First-principles data

HSE06 + SOC gives hole-type charge carriers in monoclinic La$_{2}$P$_{3}$N$_{7}$ in C2/c, #15 a largest ratio of power factor to scattering time at 300 K of 17 ×10¹⁰ W/(m K² s), a largest ratio of power factor to scattering time at 600 K of 27 ×10¹⁰ W/(m K² s) and a largest ratio of power factor to scattering time at 900 K of 31 ×10¹⁰ W/(m K² s).

r2SCAN predicts that Bi3(Se2O5)(SeO3)3F in P21 (remark: without LO-TO splitting) has a top zone-centre optical mode of 863 cm^-1.